First-principles data

Compound; Space group; Case; Theory; Remark; Result
HfO₂:(Nb,N) in the polar Pca2₁ phase, 6.25% cation-site Nb and 3.12% anion-site N; -; no applied stress, one SQS realization with cell contents Hf₃₀Nb₂O₆₂N₂; HSE06 hybrid DFT; not checked against measurements; "Hill bulk modulus, B_H 214 GPa; Hill average of the shear modulus, μ_H 117 GPa"
the aqueous cleavage of the Si-N bond of Si(NH2)(OH)2-NHSiH3 (a cluster model of silicon nitride) by F⁻; -; 3 further explicit waters, etchant at 1 mol/L, associative path; ωB97M-V/C-PCM//B3LYP-D4; "this method missed its lab check; ωB97M-V's Si-N barriers are far below those from measured etch rates"; "activation free energy at 25 °C (largest rise from the reactants or any earlier minimum) 66.7 kJ/mol; log10 of the pseudo-first-order Eyring rate constant per bond in s⁻¹ at 25 °C and 1 mol/L etchant 1.1"
body-centered cubic W(100) covered by a thin melt-quenched SiC overlayer; -; surface cell of 161 Å², layer of 44 atoms/nm², ensemble average over 2 samples; LAK + Boltzmann transport; "the same calculation in r2SCAN missed its lab check; a learned potential made the layer; the bare face reconstructs in this cell"; "surface diffuseness 1 − p (0 = fully specular) 0.566; resistivity increase due to surface scattering times film thickness, per surface, for thick films 12.97 μΩ cm nm"
Σ11 (113)[1-10] symmetric tilt grain boundary in fluorite NiSi2; -; -; r2SCAN meta-GGA; -; "closest Ni-Ni approach 3.69 angstrom; shortest Ni–Si interatomic distance 2.25 angstrom; closest Si-Si approach 2.40 angstrom"
gas-phase oxidative addition Rh(C2H4)Cp + NH3 → RhH(C2H4)(NH2)Cp; -; -; ωB97X-D3(BJ); -; "entropy of reaction at 298 K and 1 bar -151.5 J/(mol K); zero-point energy correction to the reaction enthalpy 5.6 kJ/mol"
reaction WHCp2* → WCp2* + H* on W(110); -; -; rev-vdW-DF2; -; "stretched W-H bond length in the TS geometry (bond breaking) 2.36 angstrom; magnitude of the imaginary vibrational wavenumber at the saddle point, slab kept rigid 407 cm^-1; net Bader charge of the adsorbate at the transition state -1.47 e; E_ZPE(TS) − E_ZPE(IS) -0.09 eV"
NiAl; Pm-3m; -; r²SCAN + defect scattering theory; not checked against measurements; "residual resistivity per at.% excess Ni in the dilute limit, with Ni_Al antisite defects 3.65 μΩ·cm; ρ_0 per at.% excess Al (dilute limit, Ni vacancies) 8.30 μΩ·cm"
oxygen vacancy in amorphous In–Ga–Zn–O (In:Ga:Zn = 5:1:3); -; simulation cell of 168 atoms, sample ID 3; HSE06 (relaxed in HSE06); "a learned potential made the glass; not checked against measurements"; long-range diffusion barrier relative to the most stable site, q = +2 1.61 eV
2H-tungsten diselenide; -; tin dopant on a selenium site, using elemental reference phases for the atomic chemical potentials; HSE06 hybrid DFT; not checked against measurements; "energy of defect formation with the Fermi level at the gap centre 3.29 eV; equilibrium charge state for a mid-gap Fermi level -1 e; charge-state +1 formation energy (E_F at the VB maximum) 3.37 eV; charge-state 0 formation energy (E_F at the VB maximum) 3.40 eV; charge-state -1 formation energy (E_F at the VB maximum) 4.05 eV; charge-state -2 formation energy (E_F at the VB maximum) 5.15 eV"
F at the Rh(111)/TiN(001) coincidence interface; -; areal solute density 1/1.00 nm⁻², commensurate 16:11 surface cells, θ = 4.3°, ε(TiN) = 2.4%, -0.8%; r2SCAN meta-GGA; "not checked against measurements; an idealized interface, with no sites tried inside the TiN; the host has moments that may be an artifact"; E_seg,FS (solute, bulk Rh substitutional site to Rh fracture surface, negative if bound) -3.71 eV
methylated amorphous SiO2 (a model of SiOCH), with 2.8 Si-CH3 and 1.4 OH per nm²; -; reaction O-H* + SiH2I2 → O-SiH2I* + HI, 1.45 nm² cell; rev-vdW-DF2//r²SCAN+rVV10; "r2SCAN+rVV10 missed its lab check on barriers; one patch of a glass that a learned potential made; the slab may have a lower form"; "activation barrier from the adsorbed state 0.89 eV; transition-state level, with the zero of energy at the separated reactants 0.33 eV"
bare Co(0001) surface; -; "O atom (bonded to H and C; donating an H bond to O) of intact adsorbed acetylacetone (enol), θ = 1.19 nm⁻²"; r²SCAN+rVV10; -; "oxygen–hydrogen bond length 0.97 angstrom; oxygen–carbon bond length 1.38 angstrom; length of the hydrogen bond donated to oxygen, measured between H and the acceptor 2.04 angstrom; z coordinate relative to the highest non-hydrogen atom of the slab without adsorbate 2.7 angstrom"
amorphous In-Ga-Zn oxide (In:Ga:Zn = 1:3:2); -; "O atom (neighbours Ga at 1.90 Å (which has 5 O), Ga at 1.94 Å (4 O), Zn at 2.18 Å (4 O), In at 2.25 Å (5 O); 1.91 Å from the defect) at an O vacancy (charge +2; the missing O was bonded to 3 Ga; nearest metals Ga at 1.9 Å, Ga at 1.9 Å, Ga at 2.4 Å, Zn at 2.7 Å and Zn at 3.1 Å), 1 eV broadening, energy scale calibrated to ZnO's measured peak"; LAK with a full core hole on r²SCAN geometries; "such values missed their lab check; a learned potential made the glass"; "O K-edge XANES onset energy at σ = 0.25 Mb 531.88 eV; O K-edge absorption centroid position in the 528–548 eV window 538.71 eV; energy of the 1st of 3 peaks in the oxygen K-edge X-ray absorption spectrum 534.8 eV; hν at the 2nd of 3 O K-edge absorption maxima 537.6 eV; energy position of peak 3 of 3 in the O K-edge absorption spectrum 546.9 eV"
V replacing W in isolated single-layer 2H-WS₂; -; -; HSE06 hybrid DFT; -; "thermodynamically stable charge state with the Fermi level at mid-gap -1 e; upper end of the range of stable charges 0.00 e; most negative stable charge state -1 e"
isolated B⁰–Ne⁰ atom pair; -; lowest electronic state obtained, classical binary collision, repulsive part of the potential only, neon on boron at rest, incident energy in the lab frame; scalar-relativistic r²SCAN; not checked against measurements; "S_n at 287 eV 166 eV Å²; S_n at 860 eV 262 eV Å²; S_n at 2867 eV 320 eV Å²; S_n at 8600 eV 310 eV Å²"
Ir/C/Ir sandwich with fcc (111) leads and an C coverage of 6.9 atoms/nm²; -; layers listed bottom to top, parallel close-packed rows, the two electrodes aligned; r2SCAN meta-GGA; an idealized interface; "mean Bader charge of the interlayer's C atoms -0.62 e; shortest C–Ir interatomic distance 2.04 angstrom"
an isolated pair of neutral Ne and Sr atoms; -; lowest electronic state found, relative to the separate atoms; scalar-relativistic r²SCAN; not checked against measurements; "V(r = 1.1 Å) 46.92 eV; V(r = 1.2 Å) 32.41 eV; V(r = 1.3 Å) 22.35 eV; V(r = 1.4 Å) 15.27 eV; V(r = 1.5 Å) 10.33 eV; V(r = 1.6 Å) 6.928 eV"
bare Rh(111) surface; -; "Si atom (in CH3Cl2Si; bonded to C and 2 Cl, and to Rh of the surface) of reacted SiMeCl3 (split into CH3Cl2Si (on Rh) and Cl (on Rh)), θ = 1.01 nm⁻²"; r²SCAN on r²SCAN+rVV10 geometries; other products may be lower; "atoms-in-molecules (AIM) charge on Si in the ground state 2.31 e; q_Bader(Si) with the core hole (hole charge included) 1.30 e; increase in the adsorbate's Bader electron population with the core hole (an overestimate of the charge transfer) 1.26"
amorphous Al2O3 with 7.2 OH per nm²; -; "bis(tert-butylimido)bis(dimethylamido)molybdenum adsorbed on a full inhibitor layer of (dimethylamino)trimethylsilane (bound by SiMe3(NMe2) + H* → SiC3H9* + C2H7N; 2.7 per nm²), less one molecule per cell,, 1.11 nm² cell, gas at 10 Pa"; transition-state theory on rev-vdW-DF2//r²SCAN+rVV10; "not checked against measurements; crowded by its periodic images; one patch of a glass that a learned potential made; the slab has a lower form; with estimated vibrations"; log10(equilibrium coverage) of the molecularly adsorbed species at 250 °C, as a fraction of sites and with reactions neglected -7.2
β-silicon carbide; -; bromine dopant on a carbon site, q = +3, defect density 1×10²⁰ cm⁻³, without phonon-carrier scattering; PBEsol (partly with r²SCAN force constants) + T-matrix and Boltzmann transport; "the same calculation in r2SCAN missed its lab check on dopants that give free carriers; the defect's scattering is probably a little low; may not be converged in the phonon mesh; from a small supercell, whose images affect the defect strongly"; κ_lat at 300 K with the defect modeled as a pure force-constant perturbation 276 W/(m·K)
the gas-phase reaction [ZnMe(SH)]2 → 2 ZnMe(SH); -; -; ωB97M-V//PBE0-D3(BJ) in PySCF; not checked against measurements; dissociation enthalpy at 298 K 84.7 kJ/mol
Ru; P63/mmc; Mo on Ru's site at the basal ⟨a⟩ edge dislocation, Burgers vector 1/3⟨11-20⟩, line along ⟨1-100⟩, glide plane (0001), one defect per 9.3 Å of line; RPBE on PBEsol geometries; the same calculation in r2SCAN missed its lab check in other metals; E_b to the dislocation, positive if attractive 0.36 eV
gaseous AsFCl; -; name: chlorofluoroarsenic; ωB97M-V without VV10//ωB97X-D3(BJ); -; dipole moment μ 2.01 D
C₂H₆ adsorbate on the mixed molybdenum/nitrogen termination of beta-Mo₂N(001); -; -; optB88-vdW//rev-vdW-DF2; the same calculation in rev-vdW-DF2 missed its lab check on binding energies; "harmonic-oscillator adsorption free energy at 10 Pa, 200 °C 0.64 eV; harmonic-oscillator adsorption free energy at 10 Pa, 300 °C 0.85 eV; harmonic-oscillator adsorption free energy at 10 Pa, 400 °C 1.05 eV"
mixed OH- and H-terminated Si(100)-(2×1), one of each on every dimer, OH all on one side of the dimer row; -; reaction O-H* + HfCl4 → O-HfCl3* + HCl (first ligand exchange), 1.18 nm² simulation cell; r²SCAN+rVV10; this method missed its lab check on barriers; "activation energy from the adsorbed state 0.72 eV; ΔE‡ measured from the infinitely separated reactants -0.51 eV; energy barrier of the reverse surface reaction, from adsorbed products 0.25 eV; effective energy barrier including the desorption step (largest climb from any state to any later state) 0.76 eV"
gas-phase reaction MoCl5(NMe3) → MoCl5 + NMe3; -; -; a collision-limit estimate on ωB97M-V//PBE0-D3(BJ); not checked against measurements; "common logarithm of an upper bound on the high-pressure-limit rate constant in s⁻¹ at 200 °C 9.0; common logarithm of an upper bound on the high-pressure-limit rate constant in s⁻¹ at 300 °C 10.7; common logarithm of an upper bound on the high-pressure-limit rate constant in s⁻¹ at 400 °C 11.8"
asymmetric (3̄ 4̄ 1)/(1 2 1̄) GB (θ = 88°) in TiSi with the FeB structure; -; -; RPBE; not checked against measurements; grain boundary energy 1.19 J/m²
solid Ti(C18H24N2)(NMe2)2 (C18H24N2 has SMILES CC1(C)CC(C)(C)CC(c2ccc[n-]2)(c2ccc[n-]2)C1); -; molecular crystal, space group P21/c, 4 formula units per primitive cell; rev-vdW-DF2; -; "average titanium–nitrogen bond length 2.030 angstrom; average titanium–carbon bond length 2.383 angstrom; shortest intermolecular d(C···H) 2.40 angstrom; shortest nonbonded H...H distance between molecules 2.16 angstrom; shortest intermolecular d(N···H) 2.69 angstrom"
beta-gallium oxide; C2/m, #12; strontium dopant on a gallium site, 4i Wyckoff site, 6 O neighbours, mean distance 2.00 Å; HSE06 hybrid DFT; "a lower state may be missing; a further charge may be stable; not checked against measurements"; lowest stable charge state -1 e
Ag at the Σ3 (111)[11̄0] symmetric tilt grain boundary of bcc Mo; -; Γ = 1/0.69 atoms/nm²; RPBE; only its sign in r2SCAN was checked against measurements; free-surface minus interface segregation energy per solute atom (Rice-Wang, negative = embrittling), with the most stable site on either fracture surface -1.16 eV
amorphous oxide with a metal composition of In:Ga:Zn = 1:2:1; -; "Ga atom (neighbours O at 1.86, 1.90 and 1.98 Å; H at 1.55 Å; nearest metal Zn at 2.86 Å; 1.55 Å from the defect) at an O vacancy holding one H (charge -1; as H on metal; the missing O was bonded to 3 Ga; nearest metals In at 1.6 Å, Zn at 1.7 Å, In at 2.6 Å, Ga at 2.7 Å and Zn at 3.9 Å)"; r2SCAN meta-GGA; "not checked against measurements; a learned potential made the glass; metals trap two of the electrons, and in HSE06 such forms are almost never as stable as charge +1; without the cell's charged background, about 0.2 eV higher per unit of positive charge; with the core hole its sign may differ"; "Ga 1s binding energy shift without final-state effects, relative to the Ga average in the defect-free film 0.01 eV; Ga 1s binding energy shift in the initial-state approximation, relative to the same atom without the defect -0.31 eV"
short-circuited capacitor of (100)-oriented tetragonal HfO₂ (space group P42/nmc) with (110)-oriented tungsten electrodes; -; 8 cation planes thick, clamped to the polar phase's lattice, pseudocubic indices, fourfold axis in the plane along the polar phase's long axis, bcc W strained to fit the film, abrupt single-domain model; r²SCAN+rVV10; not checked against measurements; "energy measured from that of the same MIM capacitor with a polar film 87 meV per formula unit; part of the energy relative to the polar capacitor that comes from the two interfaces and the field -0.03 J/m²"